Relaxed structures from a DFT study of Mg on Al's site at the Al core of the 90° Shockley partial in AlAs (F-43m)

They can include metastable forms and reference structures, such as a clean host or a free molecule. Learned potentials proposed many of the starting structures, and made any amorphous part.

The defect in the dipole's cell (Al287As288Mg, charge +1), relaxed in r2SCAN:
576
Lattice="19.6482 -19.728 0.0167 22.0094 19.728 -0.0284 0 0 16.0645" pbc="T T T"
As 20.445 -16.854 0.013
Al 22.743 -16.022 0.017
As 15.681 -13.563 0.014
As 22.635 -13.56 0.011
Al 18.008 -12.738 0.013
As 10.988 -10.273 0.026
As 17.978 -10.274 0.009
Al 20.301 -9.454 0.007
As 20.341 -6.99 0.004
As 27.227 -6.989 0.001
Al 22.66 -6.16 0.001
Al 29.538 -6.21 0.022
Al 8.629 -6.117 0.02
As 36.282 -3.798 -0.007
As 8.555 -3.65 0.018
As 15.846 -3.703 -0.002
As 22.792 -3.695 -0.004
As 29.606 -3.743 0.017
Al 3.835 -2.861 0.015
As 18.555 -0.432 -0.004
Al 1.126 0.419 0.018
Al 14.301 0.63 -0.004
As 35.476 2.829 0.011
As 21.18 2.875 -0.008
Al 16.636 3.733 -0.009
Al 23.516 3.719 -0.008
Al 37.803 3.704 -0.011
As 30.649 6.115 0.04
As 16.719 6.176 0.001
As 23.629 6.176 -0.002
Al 19.029 6.987 -0.003
Al 25.962 6.993 0.006
Al 32.988 6.967 0.006
As 12.155 9.43 -0.009
As 19.058 9.441 0.005
As 26.002 9.458 0.002
Al 14.457 10.222 0.028
Al 21.361 10.278 -0.003
Al 28.331 10.286 0.015
As 21.327 12.74 -0.007
As 28.314 12.756 -0.002
Al 16.724 13.483 -0.002
Al 23.637 13.568 -0.009
As 23.529 16.029 -0.021
Al 18.89 16.828 -0.021
As 3.476 -0.413 0.079
Al 30.634 3.634 0.1
As 14.432 12.667 0.074
Al 31.924 -3.018 0.231
As 32.481 -0.61 0.745
As 34.783 -0.618 1.751
As 12.225 -3.604 1.883
As 28.851 -0.471 1.941
Al 24.367 0.432 1.931
As 16.984 -16.846 2.015
Al 19.298 -16.016 2.02
As 19.176 -13.56 2.018
As 26.068 -13.522 1.994
Al 14.479 -12.769 2.023
Al 21.487 -12.737 2.016
As 14.476 -10.288 2.018
As 21.452 -10.278 2.012
As 28.331 -10.254 1.999
Al 16.812 -9.456 2.019
Al 30.65 -9.515 2.01
Al 9.826 -9.412 2.038
Al 23.757 -9.446 2.012
As 30.643 -7.082 2.015
As 16.856 -6.984 2.021
As 23.789 -6.989 2.007
As 9.837 -6.92 2.029
Al 19.194 -6.168 2.012
Al 26.096 -6.177 2.006
Al 12.185 -6.088 1.966
As 5.061 -3.656 2.031
As 19.329 -3.702 2.013
As 26.196 -3.716 1.998
Al 35.154 -3.05 2.018
Al 14.641 -2.871 1.972
Al 21.67 -2.863 1.999
Al 28.503 -2.929 2.015
As 15.075 -0.418 2.019
As 22.013 -0.412 1.98
Al 4.71 0.438 2.041
Al 17.446 0.419 1.994
Al 39.333 0.431 1.97
Mg 10.793 0.571 1.967
As 4.242 2.873 2.002
As 17.721 2.868 1.999
As 24.685 2.881 1.988
As 10.895 3.083 1.988
Al 34.199 3.583 2.022
Al 20.045 3.703 1.997
Al 27.055 3.684 2.001
Al 6.502 3.758 1.971
Al 13.18 3.789 2.04
As 34.149 6.078 2.005
As 13.286 6.223 2.006
As 20.162 6.161 2.006
As 27.136 6.151 2.008
Al 8.706 7.038 1.967
Al 15.592 6.988 2.018
Al 22.477 7.001 2.005
As 15.61 9.43 2.031
As 29.511 9.444 2.023
As 22.52 9.463 2.007
Al 17.907 10.251 2.015
Al 24.84 10.294 2.008
As 17.871 12.705 2.016
As 24.821 12.761 2.002
Al 20.162 13.547 2.002
Al 27.145 13.602 2.008
As 20.048 16.006 1.988
Al 22.337 16.849 1.984
As 22.007 19.304 1.985
Al 32.935 -6.306 2.124
Al 7.395 -2.787 2.062
As 7.145 -0.318 2.143
Al 29.483 6.959 2.051
As 31.765 2.783 2.155
As 32.894 -3.87 2.267
Al 31.082 0.413 2.477
As 38.125 -0.425 3.919
Al 27.701 0.419 3.895
Al 35.746 0.416 3.887
As 20.451 -16.854 4.024
Al 22.751 -16.023 4.03
As 15.679 -13.572 4.024
As 22.632 -13.568 4.023
Al 18.006 -12.745 4.023
Al 24.927 -12.739 4.018
As 10.99 -10.284 4.038
As 17.981 -10.282 4.02
As 24.884 -10.287 4.017
Al 20.302 -9.459 4.018
Al 27.182 -9.481 4.013
Al 13.317 -9.417 4.019
As 20.344 -6.997 4.014
As 27.183 -7.042 4.015
As 13.336 -6.928 4.004
Al 29.5 -6.335 4.023
Al 22.659 -6.162 4.012
Al 15.69 -6.129 4.021
Al 8.682 -6.032 4.045
As 29.492 -3.915 4.007
As 36.29 -3.772 4.048
As 15.785 -3.651 4.021
As 22.786 -3.702 4.005
Al 3.81 -2.868 4.026
Al 11.195 -2.854 4.002
Al 18.172 -2.864 4.011
Al 25.103 -2.874 4.001
As 11.842 -0.518 3.968
As 3.489 -0.413 4
As 18.509 -0.412 4.033
As 25.398 -0.418 3.97
Al 1.153 0.423 3.99
Al 20.877 0.423 3.997
As 28.209 2.842 4.03
As 14.312 2.876 3.998
As 21.186 2.874 3.999
As 35.455 2.856 4.009
As 7.556 3.033 4.023
Al 16.613 3.697 4.019
Al 23.523 3.711 3.996
Al 37.799 3.696 3.988
Al 9.827 3.888 4.008
As 16.715 6.151 4.022
As 23.638 6.174 4.007
As 9.833 6.312 3.999
Al 12.148 7.031 4.013
Al 19.02 6.976 4.016
Al 25.97 7 4.012
Al 32.99 6.954 4.021
As 19.053 9.431 4.018
As 12.151 9.465 4.017
As 26.018 9.471 4.013
Al 14.465 10.214 4.047
Al 21.356 10.272 4.015
Al 28.35 10.313 4.024
As 21.322 12.732 4.009
As 28.358 12.799 4.013
Al 16.726 13.499 4.032
Al 23.629 13.562 4.006
As 23.513 16.021 3.994
Al 18.888 16.85 3.986
As 8.711 -3.518 4.057
Al 14.054 0.426 4.094
As 30.645 6.107 4.083
As 14.451 12.648 4.091
Al 30.62 3.626 4.151
Al 31.704 -3.043 4.269
Al 8.066 0.644 4.303
As 31.189 -0.624 4.803
Al 10.37 0.598 5.504
As 28.876 -0.615 5.777
As 34.813 -0.482 5.928
Al 39.316 0.418 5.934
As 16.962 -16.857 6.025
Al 19.283 -16.029 6.03
As 19.167 -13.57 6.033
As 26.053 -13.512 6.049
Al 14.515 -12.732 6.034
Al 21.479 -12.746 6.032
As 14.493 -10.263 6.023
As 21.443 -10.286 6.028
As 28.327 -10.239 6.033
Al 23.748 -9.456 6.022
Al 30.645 -9.493 6.045
Al 9.826 -9.421 6.047
Al 16.826 -9.445 6.025
As 16.867 -6.98 6.013
As 23.774 -7.001 6.022
As 9.839 -6.931 6.048
Al 19.202 -6.163 6.018
Al 26.081 -6.205 6.024
As 26.157 -3.754 6.019
As 5.01 -3.704 6.031
As 19.334 -3.702 6.006
Al 28.467 -3.035 6.004
Al 21.672 -2.864 6.01
Al 35.131 -2.946 6.038
Al 7.322 -2.82 6.042
As 22.012 -0.413 5.997
Al 24.338 0.444 5.989
As 4.209 2.876 6.035
As 17.743 2.864 6.018
As 24.667 2.89 6.011
As 10.958 2.959 5.956
Al 13.242 3.748 6.01
Al 20.057 3.699 6.012
Al 27.024 3.705 6.014
As 13.283 6.195 6.006
As 20.169 6.159 6.02
As 27.125 6.167 6.027
As 34.197 6.156 6.028
Al 15.588 6.979 6.033
Al 22.482 6.992 6.017
Al 8.693 7.052 6.014
As 22.517 9.453 6.02
As 29.506 9.456 6.038
Al 17.909 10.241 6.028
Al 24.835 10.277 6.021
As 17.881 12.691 6.028
As 24.802 12.739 6.014
Al 20.164 13.554 6.015
Al 27.122 13.567 6.016
As 20.047 16.017 5.997
Al 22.337 16.857 5.999
As 22.025 19.316 5.967
As 30.642 -7.056 6.053
Al 32.945 -6.296 6.11
Al 12.194 -6.112 6.051
As 12.258 -3.64 6.075
Al 14.654 -2.808 6.062
As 6.763 -0.413 6.105
Al 4.487 0.417 6.065
Al 17.386 0.418 6.071
Al 34.277 3.693 6.053
Al 6.472 3.768 6.05
Al 29.47 6.979 6.066
As 15.608 9.424 6.053
As 32.912 -3.856 6.197
As 15.02 -0.358 6.184
As 31.943 2.833 6.174
Al 32.599 0.455 6.489
As 10.182 -0.421 7.764
As 25.551 -0.41 7.939
Al 27.937 0.425 7.909
Al 35.973 0.395 7.888
As 20.428 -16.858 8.045
As 15.682 -13.566 8.045
As 22.625 -13.56 8.044
Al 18.008 -12.74 8.043
Al 24.91 -12.69 8.039
As 17.979 -10.276 8.036
As 24.891 -10.241 8.036
Al 13.329 -9.454 8.042
Al 20.301 -9.453 8.036
Al 27.196 -9.43 8.036
As 13.378 -6.986 8.028
As 20.341 -6.989 8.03
As 27.224 -6.98 8.038
Al 15.721 -6.162 8.03
Al 22.659 -6.158 8.03
As 36.284 -3.796 8.026
As 15.856 -3.703 8.018
As 22.791 -3.692 8.021
As 29.606 -3.741 8.05
Al 3.817 -2.866 8.048
Al 18.214 -2.876 8.024
Al 25.113 -2.857 8.018
Al 10.833 -2.803 7.958
As 18.6 -0.434 8.011
As 38.28 -0.435 7.976
Al 1.108 0.416 8.047
Al 20.91 0.426 8.004
As 35.477 2.828 8.043
As 7.618 2.883 8.023
As 21.195 2.878 8.022
As 28.237 2.863 8.002
As 14.403 3.019 8.018
Al 23.523 3.719 8.022
Al 37.804 3.702 8.02
Al 9.869 3.782 7.972
Al 16.686 3.765 8.027
As 9.843 6.226 7.996
As 16.753 6.204 8.037
As 23.632 6.175 8.029
Al 12.149 6.997 8.015
Al 19.05 7.008 8.031
Al 25.963 6.99 8.037
Al 32.988 6.963 8.039
As 12.151 9.433 8.024
As 19.067 9.457 8.038
As 25.998 9.452 8.034
Al 21.368 10.285 8.029
Al 28.326 10.274 8.047
As 21.326 12.744 8.026
As 28.299 12.739 8.031
Al 16.724 13.484 8.03
Al 23.634 13.567 8.024
As 23.516 16.026 8.012
Al 18.892 16.829 8.011
Al 22.722 -16.021 8.051
As 10.99 -10.278 8.059
Al 29.538 -6.208 8.055
Al 8.61 -6.139 8.055
As 8.516 -3.682 8.059
As 3.446 -0.419 8.105
Al 7.902 0.407 8.099
Al 30.632 3.633 8.131
As 30.648 6.113 8.072
Al 14.455 10.222 8.061
As 14.432 12.668 8.107
Al 31.925 -3.017 8.263
Al 13.97 0.62 8.259
As 32.483 -0.61 8.778
Al 11.652 0.619 9.397
As 34.786 -0.618 9.783
As 12.265 -3.591 9.899
As 16.98 -16.848 10.05
As 26.056 -13.517 10.027
As 21.448 -10.276 10.044
As 28.329 -10.259 10.032
Al 16.816 -9.463 10.048
Al 30.646 -9.514 10.042
Al 23.752 -9.442 10.046
As 30.642 -7.081 10.048
As 16.864 -6.993 10.045
As 23.785 -6.983 10.039
Al 19.199 -6.17 10.042
Al 26.092 -6.169 10.04
Al 12.196 -6.079 9.991
As 19.339 -3.705 10.038
As 26.192 -3.708 10.03
Al 21.677 -2.86 10.029
Al 28.501 -2.927 10.048
Al 14.703 -2.83 10.003
As 28.846 -0.468 9.972
As 15.287 -0.432 10.046
As 22.037 -0.41 10.004
Al 17.556 0.412 10.037
Al 24.381 0.434 9.96
Al 39.335 0.429 10.007
As 4.217 2.869 10.036
As 10.963 2.942 9.966
As 17.768 2.871 10.031
As 24.691 2.884 10.022
Al 20.071 3.709 10.034
Al 27.058 3.686 10.034
Al 6.473 3.763 9.998
Al 13.224 3.81 9.993
As 34.149 6.076 10.038
As 13.291 6.242 10.036
As 20.177 6.166 10.038
As 27.138 6.153 10.042
Al 8.699 7.031 9.993
Al 15.6 6.995 10.042
Al 22.486 7.003 10.039
As 22.521 9.464 10.039
Al 17.908 10.256 10.046
Al 24.839 10.29 10.041
As 17.871 12.709 10.049
As 24.812 12.753 10.035
Al 20.161 13.549 10.036
Al 27.133 13.589 10.041
As 20.045 16.007 10.022
Al 22.333 16.85 10.02
As 22.009 19.305 10.028
Al 19.292 -16.017 10.056
As 19.172 -13.56 10.051
Al 14.481 -12.776 10.057
Al 21.482 -12.736 10.051
As 14.481 -10.297 10.053
Al 9.83 -9.41 10.07
As 9.845 -6.917 10.058
As 5.033 -3.675 10.064
Al 35.155 -3.05 10.051
Al 7.357 -2.8 10.097
Al 4.631 0.424 10.098
Al 34.199 3.581 10.055
Al 29.485 6.961 10.084
As 15.612 9.436 10.064
As 29.515 9.445 10.056
Al 32.934 -6.306 10.156
As 7 -0.354 10.225
As 31.763 2.783 10.187
As 32.894 -3.87 10.3
Al 31.079 0.414 10.508
As 11.814 -0.397 11.692
Al 27.702 0.421 11.931
Al 35.745 0.415 11.921
As 24.88 -10.284 12.05
Al 27.179 -9.478 12.041
Al 13.319 -9.419 12.049
As 20.344 -6.996 12.049
As 27.181 -7.04 12.046
As 13.344 -6.93 12.027
Al 22.658 -6.16 12.047
Al 15.704 -6.148 12.048
As 29.491 -3.914 12.039
As 15.818 -3.68 12.041
As 22.786 -3.699 12.04
Al 18.199 -2.869 12.042
Al 25.103 -2.869 12.037
Al 11.209 -2.773 11.961
As 25.398 -0.414 12.009
As 38.125 -0.425 11.956
Al 1.144 0.422 12.048
Al 14.095 0.411 11.98
Al 20.944 0.424 12.042
As 14.322 2.873 11.983
As 21.202 2.879 12.042
As 35.454 2.856 12.043
As 7.551 3.017 12.027
Al 16.62 3.696 12.022
Al 23.534 3.716 12.035
Al 37.799 3.694 12.024
Al 9.839 3.815 11.975
As 16.719 6.151 12.047
As 23.645 6.179 12.043
As 9.845 6.255 11.992
Al 12.144 7.03 12.033
Al 19.024 6.977 12.042
Al 25.976 7.004 12.047
As 19.054 9.432 12.049
As 12.146 9.463 12.049
As 26.023 9.476 12.046
Al 21.356 10.272 12.047
As 21.32 12.731 12.043
As 28.365 12.806 12.042
Al 23.627 13.56 12.041
As 23.508 16.018 12.03
Al 18.887 16.849 12.021
As 20.447 -16.854 12.063
Al 22.746 -16.023 12.067
As 15.68 -13.574 12.061
As 22.628 -13.567 12.059
Al 18.006 -12.745 12.059
Al 24.922 -12.736 12.051
As 10.992 -10.283 12.071
As 17.981 -10.283 12.055
Al 20.301 -9.458 12.053
Al 29.498 -6.334 12.056
Al 8.69 -6.017 12.067
As 36.289 -3.773 12.082
As 8.727 -3.499 12.069
Al 3.804 -2.872 12.064
As 3.473 -0.418 12.083
As 18.611 -0.426 12.067
As 28.21 2.844 12.065
As 30.646 6.109 12.116
Al 32.99 6.955 12.053
Al 14.462 10.211 12.078
Al 28.355 10.319 12.056
As 14.449 12.646 12.124
Al 16.725 13.498 12.066
Al 30.621 3.628 12.184
Al 31.703 -3.043 12.301
Al 8.055 0.621 12.28
As 31.188 -0.623 12.835
Al 10.388 0.641 13.356
As 28.876 -0.616 13.811
As 28.332 -10.252 14.049
As 19.34 -3.706 14.049
As 12.261 -3.602 14.047
Al 28.466 -3.035 14.037
As 34.81 -0.483 13.96
Al 24.35 0.446 14.038
Al 39.312 0.418 13.975
As 17.723 2.869 14.046
As 10.937 2.976 13.968
Al 20.051 3.701 14.046
Al 13.211 3.752 13.956
As 13.281 6.193 14.03
Al 8.704 7.036 14.009
Al 22.48 6.993 14.05
As 24.809 12.743 14.047
Al 20.163 13.552 14.049
Al 27.13 13.574 14.045
As 20.047 16.016 14.032
Al 22.338 16.856 14.036
As 22.018 19.315 14.017
As 16.963 -16.857 14.062
Al 19.285 -16.028 14.069
As 19.167 -13.568 14.069
As 26.062 -13.516 14.073
Al 14.514 -12.73 14.067
Al 21.479 -12.745 14.068
As 14.493 -10.26 14.056
As 21.443 -10.285 14.063
Al 23.748 -9.456 14.056
Al 30.645 -9.495 14.077
Al 9.83 -9.411 14.078
Al 16.827 -9.448 14.061
As 30.641 -7.058 14.085
As 16.869 -6.984 14.052
As 23.773 -7.001 14.056
As 9.845 -6.917 14.073
Al 32.944 -6.297 14.143
Al 19.204 -6.167 14.056
Al 26.081 -6.206 14.057
Al 12.196 -6.089 14.053
As 26.156 -3.754 14.052
As 5.028 -3.696 14.06
Al 14.671 -2.879 14.07
Al 21.679 -2.864 14.051
Al 35.129 -2.946 14.071
Al 7.347 -2.818 14.063
As 15.082 -0.426 14.056
As 22.028 -0.415 14.06
Al 4.538 0.422 14.12
Al 17.461 0.419 14.053
As 4.23 2.877 14.064
As 24.672 2.893 14.051
Al 27.028 3.709 14.051
Al 34.276 3.694 14.086
Al 6.495 3.765 14.065
As 20.164 6.159 14.052
As 27.128 6.171 14.062
As 34.197 6.157 14.061
Al 15.585 6.977 14.052
Al 29.473 6.984 14.1
As 15.607 9.421 14.083
As 22.517 9.454 14.053
As 29.51 9.463 14.071
Al 17.907 10.238 14.058
Al 24.837 10.281 14.053
As 17.88 12.688 14.061
As 32.911 -3.857 14.229
As 6.835 -0.409 14.16
As 31.943 2.834 14.207
Al 32.597 0.455 14.521
As 10.575 -0.344 15.665
Al 27.941 0.424 15.946
Al 35.968 0.396 15.921
As 13.365 -6.966 16.049
Al 10.876 -2.774 15.959
As 25.556 -0.413 15.984
As 38.271 -0.437 16.011
Al 20.887 0.425 16.049
As 7.641 2.879 16.042
As 28.239 2.863 16.037
As 14.279 3.018 16.044
Al 9.863 3.826 15.999
As 9.841 6.258 16.013
Al 12.153 6.994 16.045
Al 24.922 -12.696 16.068
As 24.896 -10.246 16.066
Al 13.325 -9.44 16.069
Al 27.203 -9.441 16.059
Al 15.715 -6.167 16.065
Al 18.209 -2.883 16.06
Al 25.115 -2.859 16.054
Al 8.12 0.422 16.054
